Calculated properties

Measurements on AlAs (F-43m) find a thermal conductivity of 0.91 W/(cm K) and a thermal conductivity of 84 W/(m K) (bulk, approximate value). Measurements on AlAs (zincblende, F-43m) find a thermal conductivity of 0.91 W/(cm K), or 91 W/(m K) (300 K). Within PET-OMat-S (machine-learned potential), AlAs (P42/mnm) is found to have an average lattice thermal conductivity at 300 K of 25.86 W/m-K, a κph(300 K) perpendicular to the c axis of 21.39 W/m-K, a lattice thermal conductivity in the c direction at 300 K of 34.81 W/m-K and an average κL at 300 K (isotopically pure) of 25.86 W/m-K.

Zn6SeTe5 (P-4m2) was studied in DFT (r2SCAN) (remark: doubtful), where its average lattice thermal conductivity at 300 K equals 12.12 W/m-K, its κph(300 K) perpendicular to the c axis equals 13.00 W/m-K, its lattice thermal conductivity in the c direction at 300 K equals 10.36 W/m-K and its average κL at 300 K (isotopically pure) equals 12.53 W/m-K.

Within PET-OMAD-S (machine-learned potential), Al3P2As (C2/m) (remark: doubtful) is found to have an average lattice thermal conductivity at 300 K of 21.06 W/m-K and an average κL at 300 K (isotopically pure) of 21.06 W/m-K.

AlBN2 (P3m1) (at 5 GPa) was studied in PET-OMat-S (machine-learned potential), where its average lattice thermal conductivity at 300 K equals 30.01 W/m-K, its κph(300 K) perpendicular to the c axis equals 24.61 W/m-K, its lattice thermal conductivity in the c direction at 300 K equals 40.83 W/m-K and its average κL at 300 K (isotopically pure) equals 30.29 W/m-K.